[r2SCAN meta-GGA] LaSb2As3 (P-6m2, hexagonal), +0.75% (10-10) biaxial strain: theoretical E_g = 0.0 eV
[HSE06 hybrid DFT] MgCdCl4, sheet: theoretical E_g = 5.9 eV